Computed values

Within r2SCAN+rVV10, initially bare CoSi2(111), ending in a Si-Co-Si trilayer, after adsorbing 8.2 F per nm² (1.10 nm² supercell) (remark: from a provisional projection) is found to have an initial-state average ICOHP of the back bonds to Co left unbroken, for surface Si that gains 1 added F neighbours of -2.43 eV and a mean ICOHP of the intact Si–Co back bonds after modification, for surface Si bonded to 1 added F of -1.85 eV.